{"compound": "bcc Fe", "space_group": "Im-3m", "system": "Ru on Fe's site", "method": "DFT (PBEsol)", "remark": "the same calculation in RPBE missed its lab check", "isotropic principal value of the elastic dipole (positive if it expands the crystal) [eV]": 6.4}
{"compound": "c-silicon", "system": "Ta at a substitutional site (Ta_Si), lowest-energy structure taken separately for each charge", "method": "DD-r2SCAN", "isotropic principal value of the elastic dipole (positive if it expands the crystal) (charge -1, Fermi level at the valence band top) [eV]": 5.9}
{"compound": "B1 magnesium oxide", "system": "C-for-O substitution (C_O), lowest-energy structure taken separately for each charge", "method": "DD-r2SCAN", "remark": "not checked against measurements", "isotropic principal value of the elastic dipole (positive if it expands the crystal) (charge -2, Fermi level at the valence band top) [eV]": 17.5}
{"compound": "Ni", "space_group": "Fm-3m", "system": "Sn on Ni's site", "method": "RPBE", "remark": "this method missed its lab check", "isotropic principal value of the elastic dipole (positive if it expands the crystal) [eV]": 10.1}
{"compound": "zinc-blende GeSi", "system": "P-for-Ge substitution (P_Ge), ordered alloy, lowest-energy configuration for each charge state", "method": "r2SCAN meta-GGA", "remark": "not checked against measurements", "isotropic principal value of the elastic dipole (positive if it expands the crystal) (charge +1, Fermi level at the valence band top) [eV]": -2.6}
{"compound": "L12 Al3Sc", "space_group": "Pm-3m", "system": "Y on Sc's site", "method": "RPBE", "remark": "not checked against measurements", "isotropic principal value of the elastic dipole (positive if it expands the crystal) [eV]": 4.2}
{"compound": "fcc silver", "system": "Mg at a substitutional site (Mg_Ag)", "method": "r2SCAN meta-GGA", "remark": "the same calculation in PBEsol missed its lab check", "isotropic principal value of the elastic dipole (positive if it expands the crystal) [eV]": 0.4}
{"compound": "rock-salt tantalum carbide", "system": "Si-for-Ta substitution (Si_Ta)", "method": "r2SCAN meta-GGA", "remark": "not checked against measurements", "isotropic principal value of the elastic dipole (positive if it expands the crystal) [eV]": -7.2}
{"compound": "cubic boron arsenide", "space_group": "F-43m", "system": "C-for-As substitution (C_As), lowest-energy structure taken separately for each charge", "method": "HSE06 hybrid DFT", "remark": "not checked against measurements", "isotropic principal value of the elastic dipole (positive if it expands the crystal) (charge -1, Fermi level at the valence band top) [eV]": -15.5}
{"compound": "fcc copper", "system": "B in an interstitial position (B_i), most stable configuration on the diffusion path", "method": "DFT (PBEsol)", "remark": "this method missed its lab check", "isotropic principal value of the elastic dipole (positive if it expands the crystal) [eV]": 10.2}
{"compound": "diamond-cubic germanium", "space_group": "Fd-3m", "system": "Ru in an interstitial position (Ru_i), most stable configuration on the diffusion path", "method": "DFT (PBEsol)", "remark": "the same calculation in r2SCAN missed its lab check", "isotropic principal value of the elastic dipole (positive if it expands the crystal) (charge 0) [eV]": 2.7}
{"compound": "body-centered cubic niobium", "system": "vacancy–W defect pair (V_Nb–W_Nb), most stable configuration on the diffusion path", "method": "r2SCAN meta-GGA", "remark": "a rival form or path lies close; the same calculation in PBEsol missed its lab check", "isotropic principal value of the elastic dipole (positive if it expands the crystal) [eV]": -11.0}
{"compound": "zinc-blende gallium arsenide", "space_group": "F-43m", "system": "Ru in an interstitial position (Ru_i), lowest-energy structure taken separately for each charge", "method": "HSE06 hybrid DFT", "isotropic principal value of the elastic dipole (positive if it expands the crystal) (charge +2, Fermi level at the valence band top) [eV]": 2.9}
{"compound": "delta-titanium nitride", "system": "B-for-N substitution (B_N)", "method": "r2SCAN meta-GGA", "remark": "not checked against measurements", "isotropic principal value of the elastic dipole (positive if it expands the crystal) [eV]": 5.9}
{"compound": "face-centered cubic aluminum", "system": "Li at a substitutional site (Li_Al)", "method": "RPBE", "remark": "the same calculation in PBEsol missed its lab check", "isotropic principal value of the elastic dipole (positive if it expands the crystal) [eV]": -0.4}
{"compound": "tungsten", "space_group": "Im-3m", "system": "Zr at a substitutional site (Zr_W)", "method": "DFT (PBEsol)", "remark": "this method missed its lab check", "isotropic principal value of the elastic dipole (positive if it expands the crystal) [eV]": 7.8}
{"compound": "CsCl-type ruthenium aluminide", "system": "Pt-for-Al substitution (Pt_Al)", "method": "RPBE", "remark": "not checked against measurements", "isotropic principal value of the elastic dipole (positive if it expands the crystal) [eV]": 4.2}
{"compound": "body-centered cubic molybdenum", "system": "In at a substitutional site (In_Mo)", "method": "DFT (PBEsol)", "remark": "this method missed its lab check", "isotropic principal value of the elastic dipole (positive if it expands the crystal) [eV]": 6.4}
{"compound": "cubic calcium fluoride", "system": "Ca vacancy (V_Ca), lowest-energy structure taken separately for each charge", "method": "HSEsol", "remark": "not checked against measurements", "isotropic principal value of the elastic dipole (positive if it expands the crystal) (charge -2, Fermi level at the valence band top) [eV]": 9.8}
{"compound": "C", "space_group": "Fd-3m", "system": "Os on C's site, in its lowest form at each charge", "method": "DD-r2SCAN", "isotropic principal value of the elastic dipole (positive if it expands the crystal) (charge 0) [eV]": 40.5}
{"compound": "3C-silicon carbide", "space_group": "F-43m", "system": "Ni-for-Si substitution (Ni_Si), lowest-energy structure taken separately for each charge", "method": "DD-r2SCAN", "remark": "not checked against measurements", "isotropic principal value of the elastic dipole (positive if it expands the crystal) (charge -1, Fermi level at the valence band top) [eV]": 4.5}
{"compound": "fluorite-type cobalt disilicide", "space_group": "Fm-3m", "system": "Au-for-Co substitution (Au_Co)", "method": "r2SCAN meta-GGA", "remark": "not checked against measurements", "isotropic principal value of the elastic dipole (positive if it expands the crystal) [eV]": 14.6}
{"compound": "sphalerite (zinc sulfide)", "system": "Ge-for-Zn substitution (Ge_Zn), lowest-energy structure taken separately for each charge", "method": "DD-r2SCAN", "remark": "not checked against measurements", "isotropic principal value of the elastic dipole (positive if it expands the crystal) (charge +1, Fermi level at the valence band top) [eV]": 5.1}
{"compound": "Rh", "space_group": "Fm-3m", "system": "Ag on Rh's site", "method": "RPBE", "remark": "the same calculation in PBEsol missed its lab check", "isotropic principal value of the elastic dipole (positive if it expands the crystal) [eV]": 5.3}